Computed values

[r²SCAN] K3Na2ReO6 in C2/m: principal component of the electric field gradient at the sodium site = 1.13 ×10²¹ V/m², sodium electric field gradient (EFG) asymmetry parameter = 0.18, magnitude of e²qQ/h at the Na site = 2.84 MHz, highest-frequency Na NQR line = 1.43 MHz, principal component of the electric field gradient at the rhenium site = 1.82 ×10²¹ V/m², rhenium electric field gradient (EFG) asymmetry parameter = 0.11
[r²SCAN] K₂MgHfS₄ in No. 10: principal component of the electric field gradient at the magnesium site = 0.75 ×10²¹ V/m², magnesium electric field gradient (EFG) asymmetry parameter = 0.18, magnitude of e²qQ/h at the Mg site = 3.60 MHz, highest-frequency Mg NQR line = 1.07 MHz, principal component of the electric field gradient at the hafnium site = -14.3 ×10²¹ V/m², hafnium electric field gradient (EFG) asymmetry parameter = 0.27
[r²SCAN+rVV10] K₄Ce₃MnSe₈ in No. 166: principal component of the electric field gradient at the manganese site = 0.59 ×10²¹ V/m², manganese electric field gradient (EFG) asymmetry parameter = 0.00, magnitude of e²qQ/h at the Mn site = 4.72 MHz, highest-frequency Mn NQR line = 1.42 MHz
[r²SCAN+U] CrSO₄·3H₂O in No. 9: principal component of the electric field gradient at the chromium site = -4.23 ×10²¹ V/m², chromium electric field gradient (EFG) asymmetry parameter = 0.18, magnitude of e²qQ/h at the Cr site = 15.3 MHz, highest-frequency Cr NQR line = 7.72 MHz, principal component of the electric field gradient at the sulfur site = 1.60 ×10²¹ V/m², sulfur electric field gradient (EFG) asymmetry parameter = 0.09
[r²SCAN+rVV10] RbAgPtCl₆ in No. 149: principal component of the electric field gradient at the rubidium site = -2.58 ×10²¹ V/m², rubidium electric field gradient (EFG) asymmetry parameter = 0.00, magnitude of e²qQ/h at the Rb site = 8.31 MHz, highest-frequency Rb NQR line = 4.16 MHz, principal component of the electric field gradient at the silver site = 4.00 ×10²¹ V/m², silver electric field gradient (EFG) asymmetry parameter = 0.00
[r²SCAN+rVV10] C14H2F10N2 in P21/c: principal component of the electric field gradient at the hydrogen site = 2.66 ×10²¹ V/m², hydrogen electric field gradient (EFG) asymmetry parameter = 0.06, magnitude of e²qQ/h at the H site = 0.184 MHz, highest-frequency H NQR line = 0.141 MHz, principal component of the electric field gradient at the nitrogen site = -10.3 ×10²¹ V/m², nitrogen electric field gradient (EFG) asymmetry parameter = 0.08
[r²SCAN] Sr₂AlO₄ in No. 139: principal component of the electric field gradient at the strontium site = -2.01 ×10²¹ V/m², strontium electric field gradient (EFG) asymmetry parameter = 0.00, magnitude of e²qQ/h at the Sr site = 14.8 MHz, highest-frequency Sr NQR line = 2.47 MHz, principal component of the electric field gradient at the aluminum site = -0.39 ×10²¹ V/m², aluminum electric field gradient (EFG) asymmetry parameter = 0.00
[r²SCAN+U] FeP4O12 in Pnma: principal component of the electric field gradient at the iron site = -0.70 ×10²¹ V/m², iron electric field gradient (EFG) asymmetry parameter = 0.40
[r²SCAN] CaMnRuAs₂ in No. 119: principal component of the electric field gradient at the arsenic site = -7.33 ×10²¹ V/m², arsenic electric field gradient (EFG) asymmetry parameter = 0.83, magnitude of e²qQ/h at the As site = 55.2 MHz, highest-frequency As NQR line = 30.6 MHz
[r²SCAN+rVV10] NaLiPb₂Br₆ in No. 146: principal component of the electric field gradient at the sodium site = 0.115 ×10²¹ V/m², sodium electric field gradient (EFG) asymmetry parameter = 0.00, magnitude of e²qQ/h at the Na site = 0.290 MHz, highest-frequency Na NQR line = 0.145 MHz, principal component of the electric field gradient at the lithium site = 0.01 ×10²¹ V/m², lithium electric field gradient (EFG) asymmetry parameter = 0.00
[r²SCAN] Mn2ZnN in R3m: principal component of the electric field gradient at the zinc site = -4.05 ×10²¹ V/m², zinc electric field gradient (EFG) asymmetry parameter = 0.19, magnitude of e²qQ/h at the Zn site = 12.0 MHz, highest-frequency Zn NQR line = 3.56 MHz, principal component of the electric field gradient at the nitrogen site = 0.86 ×10²¹ V/m², nitrogen electric field gradient (EFG) asymmetry parameter = 0.97
[r²SCAN] AgCu(BF₄)₂ in No. 164: principal component of the electric field gradient at the boron site = -0.26 ×10²¹ V/m², boron electric field gradient (EFG) asymmetry parameter = 0.00, magnitude of e²qQ/h at the B site = 0.258 MHz, highest-frequency B NQR line = 0.129 MHz
[r²SCAN] MgB₂C₂ in No. 58: principal component of the electric field gradient at the magnesium site = 1.23 ×10²¹ V/m², magnesium electric field gradient (EFG) asymmetry parameter = 0.57, magnitude of e²qQ/h at the Mg site = 5.90 MHz, highest-frequency Mg NQR line = 1.68 MHz, principal component of the electric field gradient at the boron site = 3.19 ×10²¹ V/m², boron electric field gradient (EFG) asymmetry parameter = 0.01
[r²SCAN] CaTi(BO₃)₂ in No. 148: principal component of the electric field gradient at the calcium site = -1.40 ×10²¹ V/m², calcium electric field gradient (EFG) asymmetry parameter = 0.00, magnitude of e²qQ/h at the Ca site = 1.38 MHz, highest-frequency Ca NQR line = 0.296 MHz, principal component of the electric field gradient at the titanium site = -0.69 ×10²¹ V/m², titanium electric field gradient (EFG) asymmetry parameter = 0.00
[r²SCAN] La2NiPt6Ge in C2/m: principal component of the electric field gradient at the lanthanum site = -2.49 ×10²¹ V/m², lanthanum electric field gradient (EFG) asymmetry parameter = 0.81, magnitude of e²qQ/h at the La site = 12.4 MHz, highest-frequency La NQR line = 2.47 MHz, principal component of the electric field gradient at the nickel site = -2.49 ×10²¹ V/m², nickel electric field gradient (EFG) asymmetry parameter = 0.59
[r²SCAN] TlGdP4O12 in C2/c: principal component of the electric field gradient at the thallium site = -5.18 ×10²¹ V/m², thallium electric field gradient (EFG) asymmetry parameter = 0.31, principal component of the electric field gradient at the gadolinium site = -3.61 ×10²¹ V/m², gadolinium electric field gradient (EFG) asymmetry parameter = 0.50, magnitude of e²qQ/h at the Gd site = 111 MHz, highest-frequency Gd NQR line = 57.6 MHz
[r²SCAN] Ba₆PdPtAg₂ in No. 14: principal component of the electric field gradient at the palladium site = -1.41 ×10²¹ V/m², palladium electric field gradient (EFG) asymmetry parameter = 0.72, magnitude of e²qQ/h at the Pd site = 22.4 MHz, highest-frequency Pd NQR line = 6.22 MHz, principal component of the electric field gradient at the silver site = 2.70 ×10²¹ V/m², silver electric field gradient (EFG) asymmetry parameter = 0.76
[r²SCAN+rVV10] V₂Se₃S in No. 6: principal component of the electric field gradient at the sulfur site = -2.18 ×10²¹ V/m², sulfur electric field gradient (EFG) asymmetry parameter = 0.09, magnitude of e²qQ/h at the S site = 3.65 MHz, highest-frequency S NQR line = 1.83 MHz
[r²SCAN] V2Pd8Cu in Immm: principal component of the electric field gradient at the vanadium site = 0.94 ×10²¹ V/m², vanadium electric field gradient (EFG) asymmetry parameter = 0.34, magnitude of e²qQ/h at the V site = 1.18 MHz, highest-frequency V NQR line = 0.250 MHz, principal component of the electric field gradient at the copper site = 1.47 ×10²¹ V/m², copper electric field gradient (EFG) asymmetry parameter = 0.77
[r²SCAN] Mg3Au4Zn4 in Immm: principal component of the electric field gradient at the zinc site = -5.37 ×10²¹ V/m², zinc electric field gradient (EFG) asymmetry parameter = 0.40, magnitude of e²qQ/h at the Zn site = 15.8 MHz, highest-frequency Zn NQR line = 4.61 MHz
[r²SCAN+rVV10] ZnInAlTe₂Se₂ in No. 5: principal component of the electric field gradient at the tellurium site = -24.5 ×10²¹ V/m², tellurium electric field gradient (EFG) asymmetry parameter = 0.72, principal component of the electric field gradient at the selenium site = -17.9 ×10²¹ V/m², selenium electric field gradient (EFG) asymmetry parameter = 0.32
[r²SCAN+rVV10] C₁₃H₁₅NOS₂ in No. 4: principal component of the electric field gradient at the oxygen site = -16.8 ×10²¹ V/m², oxygen electric field gradient (EFG) asymmetry parameter = 0.13, magnitude of e²qQ/h at the O site = 10.4 MHz, highest-frequency O NQR line = 3.10 MHz, principal component of the electric field gradient at the nitrogen site = -7.06 ×10²¹ V/m², nitrogen electric field gradient (EFG) asymmetry parameter = 0.15
[r²SCAN+rVV10] C₁₀H₈Br₂CdN₂ in No. 50: principal component of the electric field gradient at the bromine site = -13.8 ×10²¹ V/m², bromine electric field gradient (EFG) asymmetry parameter = 0.13, magnitude of e²qQ/h at the Br site = 103 MHz, highest-frequency Br NQR line = 51.7 MHz
[r²SCAN+rVV10] CsK₂SbI₆ in No. 146: principal component of the electric field gradient at the cesium site = 3.43 ×10²¹ V/m², cesium electric field gradient (EFG) asymmetry parameter = 0.00, magnitude of e²qQ/h at the Cs site = 0.285 MHz, highest-frequency Cs NQR line = 0.061 MHz, principal component of the electric field gradient at the antimony site = -0.40 ×10²¹ V/m², antimony electric field gradient (EFG) asymmetry parameter = 0.00